monoclinic Na₄Fe₂O₅ (P2₁/c, no. 14) was studied in r²SCAN + SOC, where its magnetocrystalline anisotropy constant equals 0.069 MJ/m³.

rhombohedral Ca₃YNi₈ (R3m, no. 160) was studied in r²SCAN + SOC, where its magnetocrystalline anisotropy constant equals 0.0049 MJ/m³ and its anisotropy energy E_ani equals 0.0007 meV per magnetic atom.